Calculated properties

Pb$_{2}$CGe [R3m] ([0001] axis strained by +1.5%, remaining dimensions unchanged) was studied in r2SCAN, where its mean distance to the nearest neighbour equals 2.438 Å, its shortest distance from C to its first shell of neighbours equals 2.307 Å and its longest distance from C to its first shell of neighbours equals 2.458 Å.